Computed values

| compound | space group | system | theory | remark | result |
|---|---|---|---|---|---|
| CuNi2Ru | P4/mmm | - | DFT (LDA) | - | near-Fermi-level density of states (DOS, window half-width ≈ 0.2 eV) 1.166 states/eV per atom; mean Fermi speed 2.500 10⁵ m/s; Voigt–Reuss–Hill shear modulus 118.4 GPa; E_Hill 309.0 GPa; elastic tensor component C11 425.2 GPa; elastic tensor component C12 165.2 GPa |
| (11-20)-oriented Cu2NiBa surface | R-3m | film thickness 8.3 Å | HISS | - | near-Fermi-level density of states (DOS, window half-width ≈ 0.2 eV) 0.379 states/eV per atom |
| Ga2Au2Ba | I4/mmm | - | DFT (r2SCAN) | - | near-Fermi-level density of states (DOS, window half-width ≈ 0.2 eV) 0.532 states/eV per atom |
| (10-10)-oriented Sn6CuAu2Ni3 surface | P-3m1 | film thickness 10.6 Å | DFT (r2SCAN) | - | near-Fermi-level density of states (DOS, window half-width ≈ 0.2 eV) 0.511 states/eV per atom |
| (110)-oriented MnWVTi surface | F-43m | film thickness 6.4 Å | hybrid DFT (HSE06) | - | near-Fermi-level density of states (DOS, window half-width ≈ 0.2 eV) 0.857 states/eV per atom |
| (100)-oriented SnCuPt4 surface | C2/m | film thickness 8.8 Å | r2SCAN+D3(BJ) | - | near-Fermi-level density of states (DOS, window half-width ≈ 0.2 eV) 0.646 states/eV per atom |
| MoCo3Si5 | P3m1 | - | DFT (PBEsol) | - | near-Fermi-level density of states (DOS, window half-width ≈ 0.2 eV) 0.229 states/eV per atom; Voigt–Reuss–Hill shear modulus 90.36 GPa; E_Hill 235.7 GPa; elastic tensor component C11 329.8 GPa; elastic tensor component C12 144.6 GPa; elastic tensor component C13 131.7 GPa |
| HfTaSe2Te2 | P2/m | sheet, 3 layers | HSEsol | - | near-Fermi-level density of states (DOS, window half-width ≈ 0.2 eV) 0.373 states/eV per atom |
| Cu3SbTe4 | I-42m | (100) surface, 9.0 Å film | DFT (PBEsol) | doubtful: the average over energy may be far from the value at the Fermi level itself, and can even change the other way | near-Fermi-level density of states (DOS, window half-width ≈ 0.2 eV) 0.667 states/eV per atom |
| 1T-TaTe2 | P-3m1 | atomically thin sheet, 4 ML | HSE06+D3(BJ) | - | near-Fermi-level density of states (DOS, window half-width ≈ 0.2 eV) 0.510 states/eV per atom |
| (010)-oriented Mo3Ti surface | Cmmm | film thickness 4.5 Å | DFT (PBEsol) | doubtful | near-Fermi-level density of states (DOS, window half-width ≈ 0.2 eV) 1.297 states/eV per atom |
| (100)-oriented Ni2PtFe surface | I-4m2 | film thickness 7.3 Å | DFT (r2SCAN) | - | near-Fermi-level density of states (DOS, window half-width ≈ 0.2 eV) 0.796 states/eV per atom; spin polarization around the Fermi energy -70.74 %; maximum local spin moment 3.417 μ_B |
| CaNi2In2 | I4/mmm | - | hybrid DFT (HSE06) | - | near-Fermi-level density of states (DOS, window half-width ≈ 0.2 eV) 0.455 states/eV per atom |
| TiInAgS3 | - | (010)-oriented film, thickness ≈ 8 Å, indices referred to the ordered cell, Tl substituted for the outermost In | vdW-DF3-opt1 | - | near-Fermi-level density of states (DOS, window half-width ≈ 0.2 eV) 0.157 states/eV per atom |
| AlZnAuSc | - | (110)-oriented film, thickness of about 9 Å, with substitution of the outermost Zn by Cd | rMS-RPBEl | - | near-Fermi-level density of states (DOS, window half-width ≈ 0.2 eV) 0.397 states/eV per atom |
| SrMgCu2Zn2 | P-3m1 | (11-20) surface, 4.3 Å film | TM | doubtful | near-Fermi-level density of states (DOS, window half-width ≈ 0.2 eV) 0.704 states/eV per atom |